Calculated properties

C (space group #227), K_{C} by DFT-HSE06 → closest potassium–carbon distance, charge state +1 1.83 Å, potassium displacement from the lattice site in the +1 charge state 0.41 Å, closest potassium–carbon distance, charge state 0 1.76 Å, potassium displacement from the lattice site in the 0 charge state 0.56 Å, closest potassium–carbon distance, charge state -1 1.74 Å, potassium displacement from the lattice site in the -1 charge state 0.54 Å
3C-SiC (space group F-43m), K on Si's site by DFT-HSE06 → closest potassium–carbon distance, charge state +1 2.33 Å, potassium displacement from the lattice site in the +1 charge state 0.04 Å, closest potassium–carbon distance, charge state 0 2.32 Å, potassium displacement from the lattice site in the 0 charge state 0.02 Å, closest potassium–carbon distance, charge state -1 2.28 Å, potassium displacement from the lattice site in the -1 charge state 0.24 Å